DFT results

Co$_4$MgZr [F$\bar{4}$3m] by PET-OMat-S (machine-learned potential) -> cell volume per atom 13.4 Å3/atom
F$_6$Li$_2$Te [P$\bar{3}$1m] by HSE06 -> theoretical band gap 5.48 eV
BaIrO$_6$Pd [P312] by BLYP -> DOS within ~0.2 eV of E$_F$ 0.366 states/eV per atom, spin polarization near E$_F$ 6.30 %, largest atomic spin magnetic moment 1.301 μ_B
In2B3As4Sb [Cm] by MACE-MPA-0 (machine-learned potential) -> formation energy per atom 0.18 eV per atom
Ba$_3$O$_2$P$_2$Se$_6$ [P$\bar{3}$m1], +1.5% biaxial strain in (0001), no Poisson relaxation by PBEsol -> energy relative to the unstrained structure 2.210 meV/atom, average in-plane normal stress (+ tensile, − compressive) 0.844 GPa
Co2FeAl [Fm-3m] by r2SCAN -> magnetic moment 1.25 μB/atom; vs lab value: saturation moment per atom 1.38 μB
ZrNiAgAl [P-3m1] by BEEF-vdW -> DOS within ~0.2 eV of E$_F$ 0.555 states/eV per atom
HfO$_7$Si$_2$V [C2] by r2SCAN -> cell volume per atom 11.6 Å3/atom
Tl3In2I5 [C2/m] by HSE06 -> cell volume per atom 44.3 Å3/atom
PdRuSc$_2$ [P4/mmm] by rev-vdW-DF2 -> softest optical mode frequency at q = 0 (negative if unstable) 125.4 1/cm
CHf$_2$InZr [P4/mmm], lattice parameters set to Hf$_2$TiInC values by r2SCAN -> DOS within ~0.2 eV of E$_F$ 0.473 states/eV per atom, orientationally averaged unscreened plasma frequency 3.602 eV, basal-plane Drude plasma energy ħω_p 3.925 eV, unscreened plasma frequency along c 2.848 eV, ρ$_{0λ}$ averaged over transport directions 16.52 10⁻¹⁶ Ω m², basal-plane ρλ 13.94 10⁻¹⁶ Ω m²
CaO$_2$Sr [P4/nmm], 4/4 superlattice by rigid-ion Morse (force field) -> cell volume per atom 15.3 Å3/atom